First-principles data

1. elementary step SiFI* → SiI* + F* at the Co/Si-terminated (110) surface of CoSi$_2$: optB88-vdW//rev-vdW-DF2 (remark: not checked against measurements) reaction energy relative to isolated adsorbed species, without coadsorbate interactions -0.03 eV
2. elementary step CH$_2$C(O)CHC(CH)O* → CH$_2$CCHC(CH)O* + O* at the Al/Ru-terminated (110) surface of RuAl: r2SCAN+rVV10//rev-vdW-DF2 (remark: not checked against measurements; the slab's lower magnetic state isn't used) reaction energy relative to isolated adsorbed species, without coadsorbate interactions -0.44 eV
3. α-cristobalite SiO$_2$(101) surface with 4.9 single silanol groups/nm², reaction O-AlMeCl* + NH3 → O-AlMe(NH2)* + HCl (co-reactant's ligand exchange; following O-H* + AlMe2Cl → O-AlMeCl* + CH4; the grafted Al is bonded to one O and one OH of the surface), 1.63 nm² cell: rev-vdW-DF2//r2SCAN+rVV10 (remark: not checked against measurements) ΔE from infinitely separated reactants to infinitely separated products for the best of the sites tested 0.75 eV
4. the reaction CH3CHCH* → CH3CCH* + H* on Al-terminated D023-ZrAl3(110): optB88-vdW//rev-vdW-DF2 (remark: not checked against measurements) reaction energy relative to isolated adsorbed species, without coadsorbate interactions -0.05 eV
5. the reaction cyclo[C(CH2CH3)CH2CH2CH2CH2]* → cyclo[C(CH2CH3)CH2CH2CH2CH]* + H* on Rh(100): optB88-vdW//rev-vdW-DF2 (remark: not checked against measurements) reaction energy relative to isolated adsorbed species, without coadsorbate interactions -0.53 eV
6. AlClF_ads → AlF_ads + Cl_ads on aluminum-terminated NiAl(100): rev-vdW-DF2 (remark: this method puts whole depositions too far uphill) reaction energy relative to isolated adsorbed species, without coadsorbate interactions -0.45 eV
7. the reaction HCOOH* → COOH* + H* on Ru(10-15) precovered with 8.9 CO per nm², 1.35 nm² cell: r2SCAN+rVV10//rev-vdW-DF2 (remark: not checked against measurements; the layer rearranges into a higher form than its reference, and a lower one may exist; the search may have missed a lower arrangement of the layer) reaction energy relative to isolated adsorbed species, without coadsorbate interactions -0.09 eV
8. hydroxylated alpha-phase Al$_2$O$_3$(1-102) carrying 4.1 on-top OH and 4.1 bridging OH per nm², etch step *Al + *OH + HCl(g) → *Al-Cl + H2O(g) (HCl turning OH into H2O), 1.22 nm² cell: rev-vdW-DF2//r2SCAN+rVV10 (remark: not checked against measurements) ΔE (separated reactants → separated products) 0.01 eV, reaction energy E$_{rxn}$ (separated reactants to separated products, best of the sites sampled) -0.31 eV, reaction energy from separated reactants to adsorbed products -1.47 eV
9. NH$_2$/NH-terminated β-Si$_3$N$_4$(0001) (6.0 and 6.0 nm⁻², respectively), reaction N-Zr(NMe2)3* + NH3 + NH3 → N-Zr(NH2)(NMe2)2* + HNMe2 + NH3 (co-reactant's ligand exchange; following N-H* + Zr(NMe2)4 → N-Zr(NMe2)3* + HNMe2; the grafted Zr is bonded to one NH and one NH2 of the surface), 1.50 nm² cell: HSE06-D3(BJ)//r2SCAN+rVV10 with a ωB97M-V cluster correction (remark: not checked against measurements) ΔE$_{rxn}$ (separated reactants → separated products) 0.20 eV, reaction energy from isolated reactants to adsorbed products (before desorption) -0.68 eV, E$_{des}$ of both gaseous products 0.88 eV
10. surface reaction CH$_3$OH(ads) → CH$_3$(ads) + OH(ads) on C$_6$H$_6$-covered Mo(321) (1.2 C$_6$H$_6$ per nm²), 1.67 nm² cell: RPBE//rev-vdW-DF2 (remark: not checked against measurements) reaction energy relative to isolated adsorbed species, without coadsorbate interactions -2.11 eV
11. unpassivated surface of amorphous InGaZnO$_4$, etch step (*Br)(*O)2ZnBr → the surface without it + ZnBr2(g) (ZnBr2 leaving; once the site has reacted with 2 HBr), at the Zn that starts bonded to O at 1.92, O at 2.03, Br at 2.33 and Br at 2.63 Å, whose 1.92 Å bond breaks, whose 2.03 Å bond breaks, 1.16 nm² cell: RPBE//r2SCAN+rVV10 (remark: not checked against measurements; it's only for a move to another site; one patch of a glass that a learned potential made; other bonds change too) reaction energy to the adsorbed products, before desorption -0.11 eV
12. otherwise H-covered Ge(110), reaction BH2* + H* → BH* + H2(g) (elimination from an adsorbed fragment; the group's H leaves with the other site's H, and its B atom bonds to that site) at two bonded surface atoms (Ge-BH2 and Ge-H), 1.36 nm² cell: RPBE//r2SCAN+rVV10 (remark: not checked against measurements; other bonds change too) reaction energy ΔE$_r$ to the isolated products 1.16 eV
13. Mo(PF$_3$)$_3$* → Mo(PF$_3$)$_2$* + PF$_3$* on the Si-terminated (10-11) surface of hexagonal MoSi$_2$: RPBE//rev-vdW-DF2 (remark: this method puts whole depositions too far uphill) reaction energy relative to isolated adsorbed species, without coadsorbate interactions 0.30 eV
14. mono-Cl-terminated Si(100)-(2×1) (one Cl bonded to each dimer atom), etch step (*Si)2SiCl2 + F(g) → (*Si)SiCl2F + *Si• (F• breaking the Si-Si back bond; once the site has reacted with 1 Cl2), 1.18 nm² cell: HSE06-D3(BJ)//r2SCAN+rVV10 with a CCSD(T) cluster correction (remark: not checked against measurements; includes the strain of a crowded layer; the path was followed in a higher electronic state) reaction energy with the separated reactants as the zero of energy -4.74 eV
15. the reaction IrF6* + Si* → IrF5* + SiF* on Ir(100): optB88-vdW//rev-vdW-DF2 (remark: this method puts whole depositions too far uphill) reaction energy relative to isolated adsorbed species, without coadsorbate interactions -3.03 eV
16. AlCl + H → Al + HCl (all species adsorbed on Al-terminated Ni$_2$Al$_3$(10-11)): r2SCAN+rVV10//rev-vdW-DF2 (remark: this method puts whole depositions too far uphill) reaction energy relative to isolated adsorbed species, without coadsorbate interactions 2.03 eV
17. surface reaction HCl(ads) → Cl(ads) + H(ads) on Si/Ti-terminated Ti$_5$Si$_3$(0001): rev-vdW-DF2 (remark: not checked against measurements; the program warned about an electronic state) reaction energy relative to isolated adsorbed species, without coadsorbate interactions -3.69 eV
18. reaction Hf(MeCp)2(NH)* → Hf(MeCp)2N* + H* on Hf/N-terminated HfN(100): rev-vdW-DF2 (remark: this method puts whole depositions too far uphill; an adsorbate's ring lies on the surface, and has nearly left its metal) reaction energy relative to isolated adsorbed species, without coadsorbate interactions 0.28 eV
19. elementary step Mo(NH$_3$)I$_2$* → Mo(NH$_2$)(HI)I* on β-Mo$_2$N(001) with Mo/N termination: RPBE//rev-vdW-DF2 (remark: this method puts whole depositions too far uphill) reaction energy relative to isolated adsorbed species, without coadsorbate interactions 1.17 eV
20. the reaction SiBrI2* → SiBrI* + I* on Si-terminated ZrSi2(021) (axes c < a < b): RPBE//rev-vdW-DF2 (remark: not checked against measurements) reaction energy relative to isolated adsorbed species, without coadsorbate interactions -1.06 eV
21. clean InP(110) slab, reaction In(CH3)3(g) → In(CH3)2* + CH3* (dissociative adsorption; In(CH3)2 goes to the P atom and CH3 to the In atom) at two bonded surface atoms (bare In and bare P), 1.47 nm² cell: r2SCAN+rVV10 (remark: not checked against measurements; other bonds change too) E$_{rxn}$ of the product vs. separated reactants -1.51 eV
22. amorphous TiSi2O6, reaction Si-O + NH3 → Si-NH2 + H-O of one molecule with one Si-O bond, mean over 3 typical bonds: PBE0-D3(BJ) on r2SCAN+rVV10 geometries (remark: the same calculation in r2SCAN+rVV10 missed its lab check on reaction energies; a learned potential made the glass; the search is unsure in glasses with a metal; at some sites the attacked bond doesn't fully break; at some sites it includes a lasting rearrangement of the glass) reaction energy relative to the gas-phase molecule and the pristine glass (negative = exothermic) 0.76 eV
23. β-ZrF$_4$(100) surface, ligand transfer F* + Al(C2H5)3 → C2H5* + AlF(C2H5)2, which hands C2H5 to a top Zr atom (originally bonded to 6 F), 1.54 nm² cell: HSE06-D3(BJ)//r2SCAN+rVV10 (remark: not checked against measurements; the product has a lower form) ΔE$_{rxn}$ (separated reactants → separated products) 0.59 eV, desorption energy of the volatile product 2.35 eV
24. the reaction SiI3N(C(CH3)(NCH(CH3)2))(CH(CH3)2)* → iPr-amd* + SiI3* on Ni/Si-terminated NiSi(010) (axes b < a < c), iPr-amd: N,N'-diisopropylacetamidinate: rev-vdW-DF2 (remark: not checked against measurements; the surface itself rearranges; a lower, chelated state may have been missed; an adsorbate has partly split) reaction energy relative to isolated adsorbed species, without coadsorbate interactions -2.78 eV